ZrSiC2 (P3m1), neutral C vacancy (site 3 of 6), 36-atom cell, from the pure elements by DFT-PBEsol (remark: doubtful: it includes the strain energy of another functional's geometry) -> energy of formation 1.70 eV
Pt2Ni4FeMn (P-4m2) by DFT-PBE -> ρ_calc 12.09 g/cm³, average nearest-neighbor distance 2.595 Å, mean separation ⟨d⟩ between nickel and its 12 closest neighbors 2.614 Å, mean separation ⟨d⟩ between platinum and its 12 closest neighbors 2.614 Å